DFT results

r2SCAN+rVV10 run on H-covered GaN(0001)-(2×2) surface with N adatoms, reaction CH3(g) + H* → CH4(g) (abstraction by a radical) at a surface N adatom, 1.05 nm² supercell (remark: not checked against measurements) finished: reaction energy from separated reactants to separated products = 0.17 eV, energy of reaction from isolated reactants to adsorbed products, before any product desorbs = 0.08 eV, E_des (product) = 0.08 eV
rev-vdW-DF2 run on reaction CoCp(CO)* → Co(CO)* + (Cp)* on Co(0001) (remark: this method puts whole depositions too far uphill) finished: energy change of the surface reaction, each species adsorbed on its own = 0.38 eV